Q: What does r2SCAN ΔSCF on r2SCAN+rVV10 geometries give for an O atom (bonded to C, and to Zn of the surface; accepting an H bond from O; one of 2 alike) of intact adsorbed CO2 on (0001)-oriented wurtzite-phase ZnO, surface-hydroxylated to 5.6 bridging OH groups/nm² (0.92 nm⁻² coverage) (remark: not checked against measurements; the slab has an unscreened polarization field; a bond of the surface opens)?
A: The O 1s binding energy shift relative to O bonded to C in gas-phase CO2 is -7.04 eV, the initial-state term of ΔE_B(O 1s) relative to O attached to C in CO2 gas is -4.38 eV and the O 1s BE shift due to final-state effects, referenced to O bound to C in CO2 vapor is -2.66 eV.

Q: What does HSE06 ΔSCF give for an O atom (bonded to 1 H at 0.96 Å and 3 Zr at 2.24 to 2.50 Å; bonded to the added H; 1.8 Å into the amorphous ZrO2 from the interface) at interstitial H (charge +1; 0.9 Å into the amorphous ZrO2 from the interface) in a stack of a-ZrO2/a-SiO2 stack (remark: atoms' shifts narrowly missed their lab check; one small model of the interface; includes a wider rearrangement of the stack)?
A: The defect-induced shift in the O 1s binding energy of the same atom is 1.99 eV.